Compound, System, Functional, Remark, Result
the aqueous equilibrium [Sn(OH)4(H2O)2] + C2H5NO2 ⇌ [Sn(C2H4NO2)(OH)3(H2O)] + 2 H2O, "ligand, in any protonation state: glycinate", ωB97M-V/C-PCM//B3LYP-D4 with no outer waters, "not checked against measurements, and ωB97M-V/SMD's mean absolute error on binding constants is 8.1 log units", log10(Keq) at T = 25 °C 10.9
aqueous-phase conversion of [WO2F3(H2O)]⁻ to [WOF4(OH)]⁻ by HF with release of H2O, -, PBE0-D3(BJ)/SMD//B3LYP-D4 with 12 explicit outer waters, "not checked against measurements, and ωB97M-V/SMD's mean absolute error on binding constants is 1.8 log units", log10(Keq) at T = 25 °C -2.2
reaction [Zr(OH)4(H2O)2] + C2H5NO2 ⇌ [Zr(C2H4NO2)(OH)3(H2O)] + 2 H2O in aqueous solution, "ligand, in any protonation state: glycinate", ωB97M-V/SMD//B3LYP-D4 with 12 explicit outer waters, "not checked against measurements, and ωB97M-V/SMD's mean absolute error on binding constants is 1.8 log units", log10(Keq) at T = 25 °C 1.4; standard reaction free energy ΔG° at 25 °C -8.2 kJ/mol
reaction [Zr(OH)4(H2O)2] + C3H7NO2 ⇌ [Zr(C3H6NO2)(OH)3(H2O)] + 2 H2O in aqueous solution, "ligand, in any protonation state: L-alaninate", r2SCAN-D4/SMD//B3LYP-D4 with 12 explicit outer waters, "not checked against measurements, and ωB97M-V/SMD's mean absolute error on binding constants is 1.8 log units", log10(Keq) at T = 25 °C 0.6
[Hf(OH)6]²⁻(aq) + Cl⁻(aq) + H⁺(aq) ⇌ [HfCl(OH)5]²⁻(aq) + H2O, -, ωB97M-V/C-PCM//B3LYP-D4 with no outer waters and a literature proton hydration energy, "not checked against measurements, and ωB97M-V/SMD's mean absolute error on binding constants is 8.1 log units", log10(Keq) at T = 25 °C 12.9
"formation of [Ta(C2F3O2)(OH)4(H2O)] from [TaO(OH)3(H2O)2], C2F3O2⁻ and H⁺ in aqueous solution with release of H2O", "ligand, in any protonation state: trifluoroacetate", r2SCAN-D4/SMD//B3LYP-D4 with no outer waters and a literature proton hydration energy, "not checked against measurements, and ωB97M-V/SMD's mean absolute error on binding constants is 8.1 log units", log10(Keq) at T = 25 °C 6.6
reaction [Si(C6H5O2)(OH)3] + C6H6O2 ⇌ [Si(C6H5O2)2(OH)2] + H2O in aqueous solution, "ligand, in any protonation state: catecholate", LC-ωPBE-D3(BJ)/SMD//B3LYP-D4 with no outer waters, "not checked against measurements, and ωB97M-V/SMD's mean absolute error on binding constants is 8.1 log units", log10(Keq) at T = 25 °C -1.6
conversion of [Sn(OH)6]²⁻ and HF to [SnF(OH)5]²⁻ and H2O in the aqueous phase, -, ωB97M-V/SMD//B3LYP-D4 with 12 explicit outer waters, "not checked against measurements, and ωB97M-V/SMD's mean absolute error on binding constants is 1.8 log units", log10(Keq) at T = 25 °C 7.2; standard reaction free energy ΔG° at 25 °C -41.3 kJ/mol
substitution equilibrium [Hf(OH)6]²⁻ + C2H2O4 ⇄ [Hf(C2O4)(OH)4]²⁻ + 2 H2O in aqueous medium, "ligand, in any protonation state: oxalate", PBE0-D3(BJ)/SMD//B3LYP-D4 with no outer waters, "not checked against measurements, and ωB97M-V/SMD's mean absolute error on binding constants is 8.1 log units", log10(Keq) at T = 25 °C 27.5
aqueous-phase conversion of [VO2F(OH)]⁻ to [VO2F2]⁻ by HF with release of H2O, -, ωB97M-V/SMD//B3LYP-D4 with 12 explicit outer waters plus a DLPNO-CCSD(T) correction found without them, "not checked against measurements, and ωB97M-V/SMD's mean absolute error on binding constants is 1.8 log units; a large T1 diagnostic", log10(Keq) at T = 25 °C 1.1
complexation equilibrium [PtCl2(OH)2(H2O)2] + H⁺ + Cl⁻ ⇌ [PtCl3(OH)(H2O)2] + H2O in aqueous medium, -, PBE0-D3(BJ)/SMD//B3LYP-D4 with 12 explicit outer waters, "not checked against measurements, and ωB97M-V/SMD's mean absolute error on binding constants is 1.8 log units", log10(Keq) at T = 25 °C 4.4
substitution equilibrium [Si(C6H4O2)2(OH)2]²⁻ + C6H6O2 ⇄ [Si(C6H4O2)3]²⁻ + 2 H2O in aqueous medium, "ligand, in any protonation state: catecholate", LC-ωPBE-D3(BJ)/SMD//B3LYP-D4 with no outer waters, "not checked against measurements, and ωB97M-V/SMD's mean absolute error on binding constants is 8.1 log units", log10(Keq) at T = 25 °C 9.8